Crystal & Space group & System & Theory & Remark & Result & experiment \\
\hline
GaV & Cmcm, no. 63 & -0.75% biaxial strain in the (001) plane & CHGNet 0.3.0 (machine-learned potential) & - & cell volume per atom 14.2 Å^3/atom & - \\
RhNaS$_2$ & P-3m1, no. 164 & - & PBEsol & - & cell volume per atom 17.6 Å^3/atom & - \\
CdK$_2$SiS$_3$Te & Cm, no. 8 & - & PBEsol & - & lowest zone-center optical phonon frequency (negative if imaginary) 41.95 cm⁻¹; orientationally averaged electronic relative permittivity ε$_r$,∞ 4.878; direction-averaged n(0) 2.209 & - \\
Cu$_4$Sc$_3$Y & P4/mmm, no. 123 & - & HSE06 & doubtful: it includes the strain energy of another functional's geometry & formation enthalpy -0.26 eV/atom & - \\
CdIrCa$_2$C & P4/mmm, no. 123 & - & PBEsol & - & bulk modulus B 82 GPa & - \\
Ca$_5$SrP$_3$At$_3$ & Cm, no. 8 & at 4.5 GPa & r2SCAN & without LO-TO splitting & highest-frequency Γ mode without LO–TO splitting 300 cm⁻¹ & - \\
BaGeAs$_2$O$_8$ & C2/m, no. 12 & - & r2SCAN+D3(BJ) & - & formation enthalpy -1.93 eV/atom & - \\
K2PtCl6-type K$_2$SiH$_6$ & - & - & r2SCAN & - & cell volume per atom 12.9 Å^3/atom & - \\
Sc2CoRu2Ir & C2/m & - & MACE-MPA-0 (machine-learned potential) & - & polycrystalline transverse sound velocity 2.518 km s⁻¹; elastic-constant Debye temperature T$_D$ 335.4 K & - \\
PbSrBa$_2$Se$_4$ & P2/m, no. 10 & +0.75% biaxial strain in the (001) plane & PET-OMat-S (machine-learned potential) & - & strain energy E$_s$ 0.714 meV per atom; average in-plane stress (tensile positive) 0.446 GPa & - \\
Cu$_4$Ni$_6$LuLa & P6/mmm, no. 191 & - & N12 & - & cell volume per atom 13.9 Å^3/atom & - \\
Hf4Al2CF & P-3m1 & on the lattice of Hf4Al2CN & HSE06 & - & calculated band gap 0.00 eV & - \\
AlSb & - & - & GW (G0W0@r2SCAN) & - & calculated band gap 1.92 eV & band gap 1.6 eV (sphalerite, 298 K) \\
Pb$_3$Ge$_5$ & Pmm2, no. 25 & - & r2SCAN & without LO-TO splitting & highest-frequency Γ mode without LO–TO splitting 244 cm⁻¹ & - \\
Pt$_2$Sc & I4/mmm, no. 139 & - & PBEsol & - & basal-plane resistivity scaling figure of merit (ρ$_{0λ}$) 16.10 10⁻¹⁶ Ω m²; ρ × λ parallel to the c axis 7.996 10⁻¹⁶ Ω m² & - \\
LiLaCaS$_3$ & C2/m, no. 12 & - & PBEsol & without LO-TO splitting & highest-frequency Γ mode without LO–TO splitting 393 cm⁻¹ & - \\
Rb2CsKAg4Se4 & C2/m & on the lattice of Rb2CsKAg4Te4 & PET-OMat-S (machine-learned potential) & without LO-TO splitting & highest-frequency Γ mode without LO–TO splitting 122 cm⁻¹ & - \\
RhBaO$_6$I & P312, no. 149 & +4.5% shear strain between [11-20] and [0001] & HSE06 & - & calculated min. direct gap 3.578 eV & - \\
hexagonal FeInO$_3$ & - & at 3 GPa & PBEsol & not the ground state & electronic DOS in a window of about ±0.2 eV centered on the Fermi energy 0.673 states/eV per atom; spin polarization near E$_F$ -82.23 %; largest local magnetic moment (spin contribution) 2.276 Bohr magnetons & - \\
Sn$_2$OFBr & Cmme, no. 67 & - & PBEsol & - & polycrystalline transverse sound velocity 1.723 km s⁻¹; elastic-constant Debye temperature T$_D$ 212.6 K & - \\
Ir4Bi4SeS3 & R3 & - & PET-MAD-S 1.6 (machine-learned potential) & - & cell volume per atom 20.2 Å^3/atom & - \\
FeSi-type RuSi & P213 & +1% uniaxial strain along [110] & PET-MAD-S 1.6 (machine-learned potential) & without LO-TO splitting & highest-frequency Γ mode without LO–TO splitting 406 cm⁻¹ & - \\
Sn$_3$Cu$_2$Sc & P6/mmm, no. 191 & on the lattice of ScCu2Al3 & HSE06 & - & calculated band gap 0.00 eV & - \\
In2PAs & R3m & +3% biaxial strain in the (0001) plane, other dimensions held & HSE06 & - & calculated band gap 0.40 eV & - \\